First-principles data

Rh-for-W substitution in amorphous WN, sample mean, one value per site / PBEsol on r²SCAN geometries (remark: not checked against measurements; a learned potential made the glass; some hops end in hardly any well; some hops differ from the host atom's; only 2 sites gave a value; sites were chosen for an easy hop of the host's atom) / relative activation energy for vacancy hopping vs W (barrier difference less binding): -0.55 eV
Pt-for-W substitution in amorphous Ni55W45, sample mean, one value per site / RPBE on r²SCAN geometries (remark: the same calculation in r2SCAN missed its lab check; a learned potential made the glass; only 1 site gave a value; sites were chosen for an easy hop of the host's atom) / relative activation energy for vacancy hopping vs W (barrier difference less binding): -0.61 eV